* NH₂⁻ + SbBr₂ fragmentation channel in DEA to gaseous SbBr₂(NH₂): ωB97M-V//ωB97X-D3(BJ) (remark: not checked against measurements) Eth (thermochemical, 0 K) 2.10 eV
* gas-phase dissociative ionization e⁻ + GeCl4(py) → GeCl3(py) + Cl⁺ + 2 e⁻, py: pyridine: B2GP-PLYP-D3(BJ)//ωB97X-D3(BJ) (remark: not checked against measurements) Eth (thermochemical, 0 K) 16.18 eV